Computed values

r²SCAN gives an O atom (bonded to 1 In, 1 Ga and 1 Zn; 3.51 Å from the defect) at an O vacancy (charge +2; the missing O was bonded to 2 In, 1 Ga and 1 Zn; nearest metals Ga at 1.7 Å, Zn at 2.1 Å, In at 2.4 Å, In at 2.5 Å and In at 3.5 Å) in amorphous In-Ga-Zn oxide (In:Ga:Zn = 2:3:1) (remark: not checked against measurements; a learned potential made the glass; includes a lasting rearrangement of the glass; without the cell's charged background, about 0.2 eV higher per unit of positive charge; with the core hole its sign may differ) an initial-state ΔBE(O 1s) vs. the O mean in the defect-free film of -0.03 eV and an O 1s BE shift (initial state only, same atom, defective minus pristine) of -0.20 eV. harmonic transition-state theory on optB88-vdW//rev-vdW-DF2 predicts that SiF2I2* -> SiFI2* + F* on PtSi(011) with Si termination, in the b < a < c setting (remark: the same calculation in rev-vdW-DF2 missed its lab check on barriers; a lower path, on which other bonds change too, may exist; further bonds break past the saddle) has a 200 °C forward rate constant, log10(k/s⁻¹) of 5.9, a 300 °C forward rate constant, log10(k/s⁻¹) of 7.1, a 400 °C forward rate constant, log10(k/s⁻¹) of 8.0, a log₁₀(k_−1/s⁻¹), reverse step, per site with θ = 1 for each reacting adsorbate, T = 300 °C of -4.0 and a log10 γ at 300 °C, γ = reaction probability per gas-surface collision of -5.0. r²SCAN+rVV10 predicts that the reaction OH* + CF3COOH → O2CCF3* + H2O (surface group's replacement) on monoclinic ZrO$_2$($\bar{1}$11) with a bridging hydroxyl coverage of 4.5 OH/nm² (surface supercell of 1.33 nm²) (remark: the saddle covers only a later part of the step) has a TS distance between the H and O atoms that become bonded of 0.97 Å, a TS distance between the Zr and O atoms that become bonded of 2.47 Å, a TS bond length of the O–H bond that is cleaved of 2.09 Å, a transition-state interatomic distance of the Zr–O bond broken in the reaction, smaller of two values of 2.59 Å, a TS bond length of the longer of the two Zr–O bonds that are cleaved of 2.84 Å and a ν$_i$(TS), lower bound of 64 1/cm. scalar-relativistic MP2 predicts that a pair of neutral Fe and Rh atoms in vacuum (lowest electronic state found, head-on collision, vs. center-of-mass energy) (remark: not checked against measurements; less sure, as one determinant describes the pair poorly; far from CCSD(T), as second order isn't enough) has a distance of closest approach at 1 eV of 1.593 Å and a distance of closest approach at 3 eV of 1.551 Å. r²SCAN+rVV10//rev-vdW-DF2 predicts that N$_2$H$_4$ adsorbed on the Mo(110) surface with 1.7 preadsorbed Cp ligands per nm² (A = 1.75 nm²) (remark: the same calculation in rev-vdW-DF2 missed its lab check on clean surfaces) has an adsorption energy E$_{ads}$ (negative = bound) of -1.54 eV. B2GP-PLYP-D3(BJ)//ωB97X-D3(BJ) predicts that cleavage of the SiOBr–F bond in gas-phase SiOFBr (remark: not checked against measurements) has a bond dissociation energy (BDE) at 0 K of 6.00 eV. PBEsol predicts that the band of the bend of CH bonded to two C (mixed with the C-C stretch of CH bonded to two C; bend of OH bonded to two Al and Hf; the 2nd highest in wavenumber of 7 such; one mode per cell) at the reacting site after the step O-H* + Hf(MeCp)2Me(OMe) → O-Hf(MeCp)2(OMe)* + CH4 on hydroxylated α-Al$_2$O$_3$(0001) (15.3 bridging OH/nm²) (simulation cell of 1.4 nm²) (remark: not checked against measurements; the product may have lower forms; rough, from few k-points) has an infrared band strength per cell, summed over the two in-plane axes of 60 km/mol. r²SCAN+rVV10//rev-vdW-DF2 gives Rh(CH$_2$CHCH$_2$)$_3$* dissociation into Rh(CH$_2$CHCH$_2$)$_2$* and CH$_2$CHCH$_2$* on O-precovered Rh(111) (10.2 O/nm²) (A = 1.57 nm²) (remark: the same calculation in rev-vdW-DF2 missed its lab check on clean surfaces' barriers; the path may rise further; any barrier to entering the layer is left out; only an estimate, as no saddle converged; the slab's lower magnetic state isn't used) a transition-state energy referenced to the vapor-phase reactant of -1.67 eV. HSE06 on r²SCAN+rVV10 geometries predicts that a 5-layer stack of WS2 in AbA BcB CbC AcA CaC stacking (stacking order: bottom → top, anions: uppercase) (remark: not checked against measurements) has a calculated band gap of 1.69 eV. rev-vdW-DF2//r²SCAN+rVV10 gives the reaction OH(surface) + HF(g) → F(surface) + H2O(g) on hydroxylated bixbyite In$_2$O$_3$(111) (3.4 bridging OH nm⁻²) after exchange of 1.1 OH nm⁻² for F (cell area 1.78 nm²) (remark: not checked against measurements) a ΔE$_r$ averaged over coverage from 0 to this value of -0.37 eV and an avg. reaction energy, initial coverage 0.6 nm⁻², final coverage as stated of -0.36 eV. LC-ωPBE-D3(BJ)/SMD//B3LYP-D4 gives the aqueous cleavage of the Si-Si bond of Si(SiH3)2F-SiH3 (a cluster model of silicon) by HF (3 further explicit waters, etchant at 1 mol/L, associative path) (remark: this method missed its lab check; the vibrations don't confirm a saddle) a Gibbs energy of activation at 25 °C taken as the largest increase from the reactants or any preceding minimum of 104.5 kJ/mol and a log10 of the Eyring rate constant per bond (s⁻¹) at 25 °C and 1 M etchant of -5.5. BEEF-vdW on rescaled rev-vdW-DF2 geometries predicts that substitutional Ag at a top-layer Al site of the Al-terminated RuAl(100) surface (remark: the same calculation in rev-vdW-DF2 missed its lab check on pure metals) has an Ag_Al defect formation energy with chemical potentials from solid Ag and solid Al of 1.23 eV and an energy of segregation from the corresponding site 5.8 Å deep to this site (negative if favorable) of -2.35 eV. optB88-vdW//rev-vdW-DF2 gives a (001)-oriented surface of HfSi (hafnium monosilicide) in Pnma (outer planes as cut: Si/Hf/Hf/Si at depths of 0.0/0.1/1.4/1.5 Å, axes: 6.9 × 3.8 × 5.2 Å) (remark: not checked against measurements) an E$_{vac}$ − E$_F$ of 4.27 eV. r²SCAN predicts that a Ga atom (bonded to 4 O; 3.79 Å from the defect) at an O vacancy holding one H (charge +1; as H on metal; the missing O was bonded to 1 In and 2 Ga; nearest metals Ga at 1.8 Å, In at 2.2 Å, Ga at 2.3 Å, Ga at 3.4 Å and Ga at 3.7 Å) in amorphous ternary oxide containing indium and gallium in a mole ratio of 1 to 5 (remark: not checked against measurements; a learned potential made the glass; without the cell's charged background, about 0.2 eV higher per unit of positive charge; with the core hole its sign may differ) has an initial-state ΔBE(Ga 1s) vs. the Ga mean in the defect-free film of 0.09 eV and a Ga 1s BE shift (initial state only, same atom, defective minus pristine) of 0.01 eV. r²SCAN on HSE06 geometries gives a vacancy–H defect pair ($\mathrm{V_{O}}$–$\mathrm{H_{i}}$) in ordered Hf$_{0.5}$Zr$_{0.5}$O$_2$ in Pc (polar orthorhombic phase, Hf and Zr in alternate (001) planes, charge -2, spin 1/2, on the O site with 1 Hf and 2 Zr at a mean 2.11 Å, about C1 symmetry, nucleus: Zr with 1 H at 1.99 Å and 6 O at 2.12 to 2.48 Å, with the most spin) (remark: hardly checked against measurements for such a metal; the orbital term is left out, and may be large; the isotropic part lacks core polarization; in a test radical the isotropic part was over 25% off the all-electron value) a Zr-91 spin-dipolar hyperfine constant A$_{dip}$ (A∥ = A$_{iso}$ + 2A_dip) of -12.5 MHz. r²SCAN+rVV10 gives a Br atom (bonded to Hf; accepting an H bond from O; one of 4 alike) of intact adsorbed HfBr4 on TiN(111), with a full layer of O in the places of the next N, and H on one O in three (coverage 1.08 per nm²) (remark: an idealized termination) a bromine–hafnium bond length of 2.59 Å, a H···acceptor distance of the hydrogen bond accepted from O of 2.21 Å and a height above the topmost non-hydrogen atom of the adsorbate-free surface of 2.7 Å. rev-vdW-DF2 gives the reaction Ti(N(CH3)2)3(Cp)* → Ti(cyclo[CCHCHCHCH])(N(CH3)2)3* + H* on Si-terminated C49-TiSi2(021) (axes a < c < b) (remark: this method missed its lab check) a transition-state energy relative to the adsorbed reactant of 0.82 eV and a transition-state energy referenced to the vapor-phase reactant of -0.41 eV. transition-state theory on r²SCAN+rVV10 gives the etch step HCl(g) → Cl (on 1 Ti) + H (on 1 O) (HCl splitting its H-Cl bond, starting over Ti and O) on fluorinated anatase TiO2(001), with 4.7 terminal F per nm² (cell area 1.28 nm²) (remark: not checked against measurements) a lg(r/s⁻¹) per free surface site at 250 °C, starting from the gas at a pressure of 1 Torr of 4.2, a lg(r/s⁻¹) per free surface site at 600 °C, starting from the gas at a pressure of 1 Torr of 3.9, a log10 of the rate coefficient in s⁻¹ for crossing the activation barrier from the adsorbed state, 25 °C of 10.8, a log10 of the rate coefficient in s⁻¹ for crossing the activation barrier from the adsorbed state, 250 °C of 11.7 and a log10 of the rate coefficient in s⁻¹ for crossing the activation barrier from the adsorbed state, 600 °C of 12.1. r²SCAN-D4//ωB97X-D3(BJ) predicts that the gas-phase dissociative electron attachment e⁻ + Mo(NtBu)2Me → Mo(NtBu)Me⁻ + NtBu (remark: not checked against measurements) has a 0 K thermochemical threshold energy of 4.14 eV. r²SCAN predicts that a C–F defect pair ($\mathrm{C_{O}}$–$\mathrm{F_{i}}$) in α-quartz silicon(IV) oxide (net charge -1 e) has a Si Bader charge averaged over 2 atoms located 2.1 Å from the center of the defect of 3.10 e, an O Bader charge (one atom, 2.7 Å from the defect center) of -1.62 e, an O Bader charge averaged over 4 atoms located 2.9 Å from the center of the defect of -1.62 e, a Si Bader charge (one atom, 3.0 Å from the defect center) of 3.23 e, an O Bader charge (one atom, 3.1 Å from the defect center) of -1.61 e and an O Bader charge (one atom, 3.2 Å from the defect center) of -1.61 e. ωB97X-D3(BJ) predicts that gaseous SiH(OMe)3⁺ (doublet, cation of: trimethoxysilane) has a minimum Hirshfeld spin population on a single methoxide ligand of 0.03 and a highest Hirshfeld spin population on any one OMe ligand of 0.84. ωB97M-V//ωB97X-D3(BJ) gives gaseous WOCl⁻ (triplet, anion of: chlorooxotungsten) (remark: the singlet is spin-contaminated, so the true gap is probably about twice this; a ground state's spin is unsure) a singlet–triplet splitting ΔE$_{ST}$ (singlet minus triplet, no ZPE) of 0.36 eV. B3LYP-D4/C-PCM predicts that Si–O bond cleavage in Si(OSiH$_3$)$_2$(OH)-OSiH$_3$ (SiO$_2$ cluster model) by HF with acetic acid in aqueous solution (associative route in 1 M pre-associated etchant with 3 extra explicit solvent waters) (remark: this method missed its lab check) has a free energy rise between the two structures that determine the ωB97M-V barrier (25 °C) of 55.6 kJ/mol. rev-vdW-DF2 with HSE06 band edges gives a La-on-Al substitution ($\mathrm{La_{Al}}$) in YAG (yttrium aluminium garnet) (site 16a, first shell 6 × O at 1.92 Å on average, μ$_i$ = μ$_i$(elemental)) (remark: not converged with the cell's size; not checked against measurements) an E$_{form}$ (E$_F$ at midgap) of 2.02 eV and a thermodynamically stable charge state at E$_F$ = E$_{VBM}$ + E$_g$/2 of 0.00 e.